Computed values

r2SCAN+rVV10 gives Pm-3m VIr3(100) on Immm Li2PdO2(001) a smallest cross-interface atomic separation of 1.92 Å and an interface dipole (ID) of 2.31 eV. a dielectric-dependent hybrid with spin–orbit coupling predicts that KTaO3/PbTiO3 on KTaO3(001) has a band offset VBM(KTaO₃) − VBM(PbTiO₃) of -1.187 eV, a calculated band gap of KTaO₃ of 3.775 eV and a calculated band gap of PbTiO₃ of 2.368 eV. r2SCAN+rVV10 gives the Ni (001)/AlF₃ (101̄0) interface (remark: this method failed a lab check: a work of adhesion's change between two substrates) a W_sep of 0.24 J/m², an adhesion energy Wad (capped at twice the metal's surface energy) of 0.24 J/m² and a contact angle of 157 deg. r2SCAN+rVV10 gives cubic InSb (110)/tetragonal PbTiO₃ (100) a W_sep of 0.42 J/m², a smallest cross-interface atomic separation of 2.13 Å and an interface dipole (ID) of 0.05 eV.